Calculated properties

According to SCAN+rVV10, RaI2Br2 (P1) (remark: doubtful: it includes the strain energy of another functional's geometry) has a mixing enthalpy with respect to P-1 RaI4 and P-1 RaBr4 of -10.16 meV/atom.